We ran HSE06 on layered LiFeO$_2$ and found that its magnetization M is 1.25 μB per atom.
When chromium iron carbide (CrFe$_5$C$_2$) (#11) is calculated with PBE, the E$_{form}$ is 0.04 eV atom⁻¹.
When AuTeBr$_7$ (#2) is calculated with HSE06, the calculated energy gap is 1.72 eV.
When manganese silver carbide (Mn$_3$AgC) (#221) is calculated with r²SCAN, the highest magnetic moment on any atom is 3.43 μB, the magnetisation μ$_{0M}$ is 0.00 T, the magnitude of the spin polarization at the Fermi level is 0.0 % and the energy of the lowest non-ferromagnetic order relative to the ferromagnetic state is -32.4 meV per magnetic atom.
We ran r²SCAN on TlI3Cl6 (R-3) and found that its calculated density is 3.30 g cm⁻³, its energy above the convex hull of competing phases is 42 meV/atom and its cohesive energy of the solid is 1.80 eV atom⁻¹.
When gold uranium selenide (AuUSe) (#139) is calculated with PBE, the calculated density is 12.37 g cm⁻³, the energy above the convex hull of competing phases is 100 meV/atom, the cohesive energy of the solid is 4.64 eV atom⁻¹ and the density of states at the Fermi level is 2.10 per eV per atom.
When calcium palladium germanide (Ca$_2$Pd$_3$Ge) (#166) is calculated with r²SCAN, the magnetization M is 0.00 μB per atom.
We ran r2SCAN+D4 on Si$_3$H$_3$OBr$_7$·H$_2$O (#1) and found that its cell volume per atom is 24.6 A^3/atom.